* cristobalite-like BPO4, -0.5% uniaxial strain along [100]: PBE+D3(BJ) strain-induced change in total energy 0.087 meV per atom, axial stress under uniaxial loading (tensile positive) -0.563 GPa
* ZrO2 (space group P42/nmc), +1% uniaxial strain along [110]: PET-OMat-S (machine-learned potential) strain-induced change in total energy 1.355 meV per atom, axial stress under uniaxial loading (tensile positive) 3.787 GPa
* Nb4AsP3 (space group C2), +1% biaxial strain in the (001) plane: GGA-PBE strain-induced change in total energy 3.874 meV per atom, avg. in-plane stress (+ = tension) 3.937 GPa
* CuAu-type In0.5Ga0.5P, +1.5% biaxial strain in the (001) plane: GGA-PBE strain-induced change in total energy 3.132 meV per atom, avg. in-plane stress (+ = tension) 1.464 GPa
* tetragonal Zn4ZrSb2As2 (space group P4/mmm), +1.5% biaxial strain in the (001) plane: r²SCAN (remark: doubtful) strain-induced change in total energy 3.267 meV per atom
* monoclinic ordered Sb2S1.5Te1.5 (space group C2/m), -0.75% biaxial strain in the (100) plane: MACE-MPA-0+D3(BJ) (machine-learned potential) strain-induced change in total energy 0.576 meV per atom, avg. in-plane stress (+ = tension) -0.436 GPa
* trigonal Ga2AlBAs4 (space group P3m1), -1.5% uniaxial strain along [1-100]: r2SCAN+D3(BJ) strain-induced change in total energy 1.927 meV per atom, axial stress under uniaxial loading (tensile positive) -2.044 GPa
* rhombohedral CoCu2Al2 (space group R3m), -1% biaxial strain in the (0001) plane: PET-OMat-S (machine-learned potential) strain-induced change in total energy 1.822 meV per atom, avg. in-plane stress (+ = tension) -2.293 GPa
* rhombohedral Al2O3 (space group R-3), +2% uniaxial strain along [0001]: MACE-MPA-0+D3(BJ) (machine-learned potential) strain-induced change in total energy 3.331 meV per atom, axial stress under uniaxial loading (tensile positive) 5.952 GPa
* rhombohedral LiBiTi2O6 (space group R3), -2% biaxial strain in the (0001) plane: r²SCAN strain-induced change in total energy 8.186 meV per atom, avg. in-plane stress (+ = tension) -5.860 GPa
* NaCl-type SnSe, +1.2% biaxial strain in the (110) plane: LDA strain-induced change in total energy 2.150 meV per atom, avg. in-plane stress (+ = tension) 1.342 GPa
* trigonal Ti2NbMoN4 (space group P3m1), +1% uniaxial strain along [1-100], other dimensions held: SevenNet-l3i5 (machine-learned potential) strain-induced change in total energy 1.483 meV per atom, axial stress under uniaxial loading (tensile positive) 4.471 GPa
* hexagonal Ga3V3N8 (space group P-6), -1% biaxial strain in the (0001) plane: GGA-PBEsol strain-induced change in total energy 2.333 meV per atom, avg. in-plane stress (+ = tension) -2.724 GPa
* PtBi4 (space group P4/nbm), +5.4% shear strain between [110] and [001]: r²SCAN (remark: doubtful: it includes the strain energy of another functional's geometry) strain-induced change in total energy 0.645 meV per atom
* Be4ReGa (space group F-43m), +3% uniaxial strain along [111]: GGA-PBEsol (remark: doubtful) strain-induced change in total energy 1.596 meV per atom
* tetragonal WSnO4 (space group P4/mmm), +2.4% biaxial strain in the (110) plane, other dimensions held: PET-OMAD-S (machine-learned potential) strain-induced change in total energy 19.30 meV per atom, avg. in-plane stress (+ = tension) 11.39 GPa